DFT results

compound; symmetry; functional; formation energy [eV per atom]
Ga2Pt4NiFe; P4/mmm; r2SCAN; -0.4
Tl4KRb3Cl8; R-3m; r2SCAN+rVV10; -1.7
PtLa6As2Se3; C2/m; r2SCAN+rVV10; -2.0
GaSbI; C2/m; r2SCAN+rVV10; -0.2
Sn6Pd6Ca; Immm; r2SCAN; -0.5
IrLa6Te2; P-62m; r2SCAN+rVV10; -1.0
Cu2BaGe2; I4/mmm; r2SCAN; -0.3
TbBaNaCl6; P-31c; r2SCAN+rVV10; -2.7
BiCoTi; F-43m; r2SCAN; -0.3
AlPdNiTi; F-43m; r2SCAN; -0.7
RhMg2Li3O6; C2/m; r2SCAN; -2.1
Rh5SrP2; Immm; r2SCAN; -0.8
PdAu6In2; C2/m; r2SCAN; -0.2
Y3ZnAl3; C2/m; r2SCAN; -0.5
V2CaBaO7; Pnma; r2SCAN; -3.0
InPt7As2; I4/mmm; r2SCAN; -0.3
EuCd(OH)2Cl2; P3m1; r2SCAN; -1.8
SnV6As; Pm-3; r2SCAN; -0.3
Ba3Ag2Ga4; C2/m; r2SCAN; -0.4
SnO2Se2Cl8; C2/c; r2SCAN+rVV10; -0.9
SrP15; P-1; r2SCAN+rVV10; -0.2
Na2Cm2Ti3O10; I4/mmm; r2SCAN; -3.2
Y8SiP3Te4; R-3m; r2SCAN+rVV10; -1.7
Ga2CaTe4; Cccm; r2SCAN+rVV10; -0.8